Compound & Space group & Case & Method & Remark & Density of states within about 0.4 eV of the Fermi level [states/eV per atom] \\
\hline
Sc$_{8}$As$_{4}$S$_{3}$ & C2/m & neutral As$_{S}$ center (site 1 of 2), simulation box of 30 atoms & DFT-HSE06 & - & 0.323 \\
Y$_{6}$Pt$_{13}$Ga$_{4}$ & Im$\bar{3}$m & Ir$_{Pt}$ center (6-fold site), 1 out of 26 & r2SCAN+SOC & - & 0.301 \\
SrYIr4 & F-43m & - & BLYP & - & 0.773 \\
ZrGe & Pnma & - & DFT (LDA) & doubtful: the average over energy may be far from the value at the Fermi level itself, and can even change the other way & 0.327 \\